r2SCAN run on Ca3CdSn3 (C2/m) finished: V/N = 28.9 A^3/atom
r²SCANh run on Ag2HgGeSe3S (Cm) finished: theoretical band gap = 0.73 eV
r2SCAN run on Sc6In2O (P4/mmm) finished: net spin moment = 0.00 μ_B/atom
r2SCAN run on full-Heusler Co2MnAl finished: width of the spectral range with hyperbolic behavior = 0.00 eV, C* value in CIELAB colour space = 8, lightness L* = 74, colour coordinate a* = 0.00, b* = -8, minimum plasma frequency over polarization directions = 2.32 eV
DD-r²SCANH with spin-orbit coupling run on Ba4Lu6O13 (Iba2) finished: smallest vertical gap relative to the band gap E_g, both from DD-r2SCANH = 0.00 eV
r2SCAN run on Ca2ZnSi (Amm2) finished: bulk modulus B_0 = 45 GPa
Boltzmann equation in r²SCAN run on Y2AlTe (Cmcm) (remark: without scattering by electrons; metallic, and in good metals electrons carry most of the heat; the lattice part leaves out scattering by electrons, so may be too high) finished: ratio of maximum to minimum directional lattice thermal conductivity at 300 K from the Boltzmann transport equation with the r2SCAN functional = 2.61, 300 K lattice thermal conductivity (LTC) in the lowest-κ direction from r2SCAN Boltzmann transport calculations = 4.07 W/m·K, orientationally averaged κ_lat at 300 K from r2SCAN = 8.42 W/m·K
PBEsol run on ScHfTi2Sb2 (I4mm) finished: G-modulus = 54 GPa, Young's modulus = 140 GPa
r²SCAN, with independent particles run on MnPd6Tl (I4mm) finished: k (film, λ = 365 nm) = 2.72, n_film(365 nm) = 1.87
r2SCAN run on Mn12Ge5 (R32), (01-15) surface finished: surface energy γ = 1.36 J/m²
r2SCAN run on Fe4Zn9 (I-43m) finished: V/N = 13.5 A^3/atom
PBEsol run on ScTi2Al5 (P4/mmm) finished: V/N = 16.5 A^3/atom
r2SCAN run on NaNbO3 (R-3c), (01-18) surface finished: surface energy γ = 0.99 J/m²
r2SCAN run on BaSi6N8 (Imm2) finished: theoretical direct gap E_g^dir = 4.19 eV
HSE06 with spin-orbit coupling where it matters, at 300 K run on half-Heusler TiNiSn, carriers: holes finished: HSE06 hole DOS mass = 3.86 m₀
r²SCAN+rVV10 with the gap of HSE06, with independent particles run on Sc2SnTe4 (Pnma) finished: largest principal value of the long-wavelength refractive index n_∞ = 3.56, E_0 (Wemple-DiDomenico model) = 3.2 eV